According to r2SCAN+rVV10, a free-standing (110) slab of monoclinic (P21/c) Hf0.5Zr0.5O2 with 8 cation layers (plane-by-plane Hf/Zr alternation, 1 × (3 O exchanged for 2 N) per surface, cell area 38 Å²) (remark: not checked against measurements) has a (d_1,2 − d_bulk)/d_bulk for cation planes numbered from the face with higher E_vac of -1.3 %, a (d_2,3 − d_bulk)/d_bulk for cation planes numbered from the face with higher E_vac of -3.6 %, a (d_3,4 − d_bulk)/d_bulk for cation planes numbered from the face with higher E_vac of 3.4 %, a (d_4,5 − d_bulk)/d_bulk for cation planes numbered from the face with higher E_vac of -0.7 %, a (d_5,6 − d_bulk)/d_bulk for cation planes numbered from the face with higher E_vac of 2.2 % and a (d_6,7 − d_bulk)/d_bulk for cation planes numbered from the face with higher E_vac of -2.1 %.

According to r2SCAN+rVV10, the reaction Ge-S + H2S → Ge-SH + H-S of one molecule with one Ge-S bond in GeS2 glass (for one 2.42 Å Ge–S bond selected for low product energy, attacked Ge coordinated by 2 S, leaving S by 2 Ge, Ge–S–Ge angle 89°) (remark: a learned potential made the glass; other bonds change too; the search may have missed a lower form) has a zero-point vibrational energy correction to the reaction energy (isolated molecule and bare glass as reactants) of 0.06 eV.

According to r2SCAN+rVV10//rev-vdW-DF2, the reaction Ni(tmeda)(CH3)Cl* → Ni(tmeda)Cl* + CH3* on Al-terminated Ni2Al3(10-11) (tmeda: tetramethylethylenediamine) (remark: the same calculation in rev-vdW-DF2 missed its lab check; a bond is so stretched that an adsorbate may be little more than its pieces) has an E_a from the adsorbed reactant of 0.37 eV.

According to DD-r2SCAN, a Fe dopant on a Ti site in anatase titanium dioxide [No. 141] (total magnetic moment 3 μB for q = +1 and 4 μB for q = 0) (remark: the same atoms are lower as another defect; the host also self-traps holes; such barriers missed their lab check, and real ones can be far lower) has an E_b (Marcus), hole capture, q = 0 of 0.00 eV.

At the rev-vdW-DF2 level, an ordered monolayer of the amine C4H11N (R-NH2 → RNH2*, R = butyl) on bare rutile GeO2(110) (2.8 molecules per nm², 1 per cell) (remark: not checked against measurements; sensitive to the slab's thickness) shows a monolayer formation energy per molecule from the uncoated substrate and the vapor (negative values favorable) of -2.10 eV and a monolayer formation energy per unit area from the uncoated surface and the gas (negative if favourable) of -5.9 eV/nm².

According to TASK on r2SCAN geometries, rutile GeO2 (P42/mnm) with Ce at 2.08% of the Ge positions and a dopant density of 7.5 × 10²⁰ /cm³ (periodic array of neutral dopants, undoped r2SCAN lattice, site symmetry mmm, no SOC) (remark: not checked against measurements; another form is close in energy, and other methods may prefer it) has an rms electron–impurity matrix element times supercell volume at momentum transfer 0.62 Å⁻¹, 1.07 eV from the band edge of 26 eV Å³.

According to DFT-r2SCAN, the complex formed by a Zn dopant on a Ga site and Li in an interstitial position in zinc blende gallium arsenide (q = 0) (remark: such values missed their lab check; one k-point can split like atoms by about 0.3 eV) has an As 3d binding-energy shift from the defect-free crystal in the initial-state approximation (average of 2 atoms 2.0 Å from the defect center) of -0.15 eV, an As 3d binding-energy shift from the defect-free crystal in the initial-state approximation (average of 2 atoms 3.4 Å from the defect center) of -0.33 eV and an As 3d binding-energy shift from the defect-free crystal in the initial-state approximation (average of 2 atoms 3.5 Å from the defect center) of 0.14 eV.

According to DFT-r2SCAN, the complex formed by a Be dopant on an In site and an O dopant on a P site in zinc blende indium phosphide [No. 216] (charge +2, Cs symmetry, local vibrational mode: the 6th highest of 8 found about its light atoms) has a harmonic ¹⁶O → ¹⁸O isotope shift for the defect O atom of -1.7 cm⁻¹.

At the r2SCAN+rVV10 level, one triplet O2 molecule in HfAl2O5 glass (most favorable site in one cell, center to nearest glass atom 2.19 Å before insertion, shortest contact after insertion 2.51 Å for O–O, no thermal motion) (remark: a learned potential made the glass; the search can miss sites where the gas takes an electron or reacts) shows an overall charge on the molecule by Bader partitioning of -0.12 e, a molecular spin moment ratio μ_mol/μ_free of 0.95, a bond length of the molecule of 1.225 angstrom, a maximum atomic displacement of the glass of 0.36 angstrom and a strain energy of the glass network of 0.28 eV.

At the r2SCAN+rVV10 level, the band of the skeletal bend at Mo bonded to five F and three Rh (mixed with the Mo-F stretch of F bonded to Mo and Rh; the higher in wavenumber of 2 such; one mode per cell) at the reacting site after the step MoF6 → MoF5* + F* on bare (111)-oriented Rh (1.0 nm² supercell) (remark: not checked against measurements; the product may have lower forms) shows an IR band intensity per simulation cell (electric field along the surface normal) of 0.3 km/mol.

According to HISS, a near-interface Ge dangling bond with three Ge back-bonds at GeO2/Ge(001) (1.5 Å into the Ge from interface 2, total charge 0, reaction: Ge• + H2O → Ge-OH + H) (remark: one path at one site in one model; more than one step, with one saddle converged; not checked against measurements) has a transition-state energy, E_TS, with the bare neutral dangling bond and H2O in the gas phase as the energy zero of 1.67 eV.

According to r2SCAN+rVV10, N in an interstitial position in galena (lead sulfide) [No. 225] (remark: the spin is unsure; a lower state may be missing) has an unpaired-electron count n_unp at a net charge of 0 of 1, an unpaired-electron count n_unp at a net charge of -1 of 0.0 and a μ_N in the PAW sphere at defect charge state q = 0 of 0.23 Bohr magnetons.

According to ωB97M-V/SMD//B3LYP-D4, the aqueous oxidation of the Ge-H bond of Ge(GeH3)3-H (a cluster model of germanium) by H2O2 with F⁻ (one-step oxidation mechanism, with 3 additional explicit waters, etchant as a preformed complex at 1 M) (remark: this method missed its lab check; the change with temperature is unreliable; B3LYP-D4 and ωB97M-V disagree, so the saddle may be misplaced; probably too high, as this functional overestimates saddles with a long O-O bond; ωB97M-V's barriers for Ge and SiGe are far above those from measured etch rates) has an overall free-energy barrier ΔG‡ (80 °C, largest climb from the reactants or any earlier minimum) of 165.2 kJ/mol and a log10(k_Eyring/s⁻¹) per bond at 80 °C with 1 mol/L pre-associated etchant of -11.6.

At the DFT-HSE06 level, a Mn dopant on a Sn site in cassiterite (tin dioxide) (charge -1, spin 2, about C2h symmetry, nucleus: Sn with 6 O at 2.06 to 2.10 Å, 3.66 Å from the atom with the most spin, mean of 2 alike) (remark: the isotropic part lacks core polarization) shows an a_iso(¹¹⁹Sn) of -19.3 MHz and an anisotropic ¹¹⁹Sn hyperfine coupling constant b (A∥ = a + 2b) of -0.79 MHz.

According to PBE0-D3(BJ)//ωB97X-D3(BJ), the gas-phase ligand exchange Mo(CH2CHCH2)Cp(CO)2 + TiCl4 → MoCpCl(CO)2 + Ti(CH2CHCH2)Cl3 (remark: not checked against measurements) has a ΔH_r(T = 298 K) of 149.1 kJ/mol.

At the DFT-PBEsol level, Ruddlesden-Popper Sr5Ti4O13 ((001) film clamped to the lattice of LaNiO3, space group Ccce) (remark: not checked against measurements) shows a lowest non-acoustic phonon frequency at the gamma point (44-atom cell, LO-TO splitting omitted) of 64 cm⁻¹ and a maximum zone-center optical frequency ω_max for the 44-atom cell excluding LO-TO splitting of 858 cm⁻¹.

At the binary-encounter-Bethe (BEB) theory on G0W0 levels//ωB97X-D3(BJ) level, gaseous AsH2(SiH3) (name: (silyl)arsine) (remark: this method missed its lab check) shows a maximum total electron-impact ionization cross section of 9.87 Å².

At the r2SCAN+rVV10 level, Tm-doped antipolar orthorhombic Pbca Hf0.5Zr0.5O2 with 12.5% Tm on the cation sites and 3.12% charge-compensating O vacancies on the O sites (stress-free, Hf14Zr14Tm4O62 SQS supercell, one configuration) shows an ECN(O) of 3.4 and an average length of bonds to O of 2.143 angstrom.

At the PBEsol on rescaled r2SCAN geometries level, cleavage on the (210) plane of LiF [Fm-3m] (cut between atomic planes 0.89 Å apart, with Li and F outermost on both sides) (remark: not checked against measurements) shows a work of cleavage into two relaxed (1×1) surfaces of 1.215 J/m2, an unrelaxed work of separation (both surfaces combined) of 1.487 J/m2 and a peak cohesive stress in unrelaxed cleavage, approximated by the stress at r2SCAN's peak-stress opening of 11.2 GPa.

At the PBEsol on HSE06 geometries level, a Cr dopant on an Al site in α-alumina [No. 167] (charge +1, spin 1, about C1 symmetry, nucleus: O with 1 Cr at 1.84 Å and 3 Al at 1.89 to 2.04 Å, 1.84 Å from the atom with the most spin) shows an isotropic ¹⁷O HFCC of 3.00 MHz, a ¹⁷O dipolar hyperfine coupling T (A∥ = a_iso + 2T) of -3.49 MHz, a ¹⁷O C_Q of -2.36 MHz and a Voronoi spin population of the atom of 0.018 electrons.

At the transition-state theory on HSE06-D3(BJ)//r2SCAN+rVV10 level, the reaction SiH3CH3(g) → SiH2CH3* + H* (dissociative adsorption; SiH2CH3 goes to the P atom and H to the Ge atom) at the two atoms of one dimer (bare Ge and bare P) on clean Ge(001)-(2×1) surface (surface cell area 2.56 nm²) (remark: r2SCAN+rVV10 missed its lab check on barriers; its electronic state is in doubt) shows a log10 of the number of barrier crossings per second per free site from the gas at 1 Torr, 300 °C of 2.2, a log10 of the number of barrier crossings per second per free site from the gas at 1 Torr, 400 °C of 2.1 and a log10 of the number of barrier crossings per second per free site from the gas at 1 Torr, 500 °C of 2.0.

According to optB88-vdW//rev-vdW-DF2, the loss of one H atom from adsorbed N2H4 to the Mo(321) surface, leaving NH2NH* and H*, at a bromine precoverage of 6.3 atoms per nm² (1.11 nm² surface supercell) (remark: not checked against measurements) has a ΔE_r (each adsorbed species calculated separately) of -0.79 eV.

At the r2SCAN ΔSCF level, the complex formed by a F dopant on a N site and a Sc dopant on a Ga site in wurtzite gallium nitride (charge 0, atom: N with 3 Ga at 1.91 to 1.95 Å and 1 Sc at 2.09 Å, 2.1 Å from the defect) (remark: such values missed their lab check) shows a N 1s core-level shift relative to the perfect crystal of -0.46 eV, a N 1s initial-state CLS vs. defect-free bulk of -0.46 eV and a ΔE_B(N 1s) due to final-state effects (vs. the pristine host) of 0.00 eV.

At the HSE06 on r2SCAN geometries level, Mo_i in amorphous Ta3N5 (charge state +3, E_F at midgap, averaged over the lowest-energy site of each cell) (remark: not checked against measurements; a learned potential made the glass) shows a solution energy relative to a free Mo atom of -7.61 eV.

At the PBEsol on r2SCAN geometries level, dissolved Hf in RhSi [Pnma] (rich limits set by the pure elements or spontaneous vacancies, ignoring other compounds) (remark: the same calculation in r2SCAN missed its lab check; may not be converged with the cell's size; this route is in doubt) shows an equilibrium activation energy Q for diffusion via Rh vacancies in the Rh-rich limit, measured from its lowest-energy site of 7.18 eV and a Si-rich equilibrium activation enthalpy of diffusion via V_Rh, with its most stable site as the zero of energy of 3.57 eV.

At the DFT-HSE06 level, an O vacancy with added F near the interface of SiO2 on Si(001) (model 3) (1.8 Å into the amorphous SiO2 from interface 1) (remark: one site in one model; its depth differs with its charge) shows a net spin polarization N↑ − N↓ in charge state 0 of 1 Bohr magnetons, a shortest interatomic distance from the F atom to a bonded neighbour, Si, charge state 0 of 1.578 angstrom, a Q(F) from IAO analysis, charge state 0 of -0.54 e and a largest Hirshfeld atomic magnetic moment, on Si, in charge state 0 of 0.56 Bohr magnetons.

At the r2SCAN on HSE06 geometries level, Ge on La's site next to interstitial O in hexagonal La2O3 [P-3m1] (charge 0, spin 1/2, about C1 symmetry, nucleus: O with 4 La at 2.31 to 2.62 Å, part of the defect, 5.65 Å from the atom with the most spin) (remark: this charge is never the stable one; in a test radical the isotropic part was over 25% off the all-electron value) shows an isotropic ¹⁷O HFCC of 0.01 MHz and a ¹⁷O dipolar hyperfine coupling T (A∥ = a_iso + 2T) of -0.06 MHz.

According to DD-PBE0 on HSE06 geometries, Al on Hf's site next to Sn on Hf's site in monoclinic HfO2 [P21/c] (charge 0, spin 1/2, about C1 symmetry, nucleus: Hf with 7 O at 2.03 to 2.28 Å, 2.28 Å from the atom with the most spin) (remark: a lower, rearranged state exists) has a Voronoi spin population of the atom of -0.010 electrons.

According to r2SCAN on HSE06 geometries, Pt at a substitutional site in diamond-cubic germanium (at the measured lattice, charge -1, spin 1/2, about Cs symmetry, nucleus: Ge with 4 Ge at 2.45 Å, 6.2 Å from the atom with the most spin, mean of 2 alike) (remark: sensitive to the k-mesh) has a Voronoi spin population of the atom of 0.036 electrons.

According to DFT-HSE06, an In dopant on a Ti site in tausonite (strontium titanate) (atoms exchanged with reservoirs of the pure elements) (remark: a hybrid suits this metal reservoir poorly; not checked against measurements) has a defect formation energy ΔH_D,q (q = +1, E_F = E_V) of 7.03 eV.

At the r2SCAN ΔSCF on r2SCAN+rVV10 geometries level, a Si atom (bonded to 3 C and N) of intact adsorbed SiMe3(NMe2) on clean, dimerized Si0.5Ge0.5(100) with p(2x2) dimer buckling (surface concentration Γ = 0.82 nm⁻²) (remark: its lab check passed, but had no case like this; one random arrangement of the alloy) shows a BE(Si 2p3/2) relative to E_vac of the surface prior to adsorption (single-line experimental calibration) of 106.60 eV, a Si 2p3/2 CLS relative to the substrate component of 2.39 eV, a Si 2p3/2 BE shift from the substrate line (initial-state part only) of 0.75 eV and a final-state contribution to the Si 2p3/2 core-level shift relative to the substrate peak of 1.64 eV.

According to optB88-vdW//rev-vdW-DF2, the elementary step Ru(CH3CH(CH2)CH3)Cl(CO)3* + H* → RuCl(CO)3* + CH3CH(CH3)CH3* over RuAl(110) with mixed Al/Ru termination (remark: the same calculation in rev-vdW-DF2 missed its lab check; a ligand is bound by another atom than usual; a much lower path may exist) has a reaction barrier referenced to the separately adsorbed reactants of 1.57 eV.